DFT results

Compound  Symmetry  Functional  Remark  Energy of mixing from WRuCoSi3 and WRuPdSi3 in the Pmm2 structure [meV/atom]
orthorhombic W₂Ru₂CoPdSi₆  Fmm2  DFT-LDA  doubtful: it includes the strain energy of another functional's geometry  -9.080